Computed values

ZnCu2SiSTe3 [Cm], zinc-site gallium (GaZn), substitution level 1/4 | optB88-vdW | theoretical E_LUMO − E_HOMO 0.000 eV
Al2CuNi3Hf2 [P3m1] | PET-OMat-S (machine-learned potential) | E_form -0.6 eV atom⁻¹